With DFT (r2SCAN), we obtain for the (111) surface of Y4Co3Ga16 [P4/mmm] (no spin) a surface energy γ of 1.31 J m-2.